Q: What does the RPA on the bulk modulus (on r²SCAN's orbitals) give for RhVO4 (space group P43)?
A: The bulk modulus K calculated within the RPA is 165 GPa.